Computed values

alpha-GeSe in Pnma, #62, point defect Sc_Ge, μ_i = μ_i(pure element) for every species
functional: r²SCAN+rVV10 with HSE06 band edges
remark: not checked against measurements
midgap formation energy: -2.74 eV
stable charge state q at midgap E_F: 1 e

Al8SbAs7 in F-43m, H on As's site, an ordered alloy, on the 24g site with 4 Al neighbours at a mean 2.47 Å, with the pure elements as reservoirs
functional: HSE06
remark: not checked against measurements
midgap formation energy: 3.33 eV
stable charge state q at midgap E_F: 0.00 e
formation energy in the +2 charge state with the Fermi level at the valence band maximum: 2.10 eV
formation energy in the 0 charge state with the Fermi level at the valence band maximum: 3.33 eV
formation energy in the -1 charge state with the Fermi level at the valence band maximum: 4.88 eV
formation energy in the -2 charge state with the Fermi level at the valence band maximum: 6.51 eV

3R-InSe, point defect Coᵢ, μ_i = μ_i(pure element) for every species
functional: r²SCAN+rVV10 with HSE06 band edges
remark: a lower state may be missing; not checked against measurements
midgap formation energy: 1.49 eV
stable charge state q at midgap E_F: 1 e

luzonite Ga3AlAs4 in P-43m, interstitial Ag, an ordered alloy, with the pure elements as reservoirs
functional: r²SCAN with HSE06 band edges
remark: a lower state may be missing; not checked against measurements
midgap formation energy: 2.14 eV
stable charge state q at midgap E_F: 1 e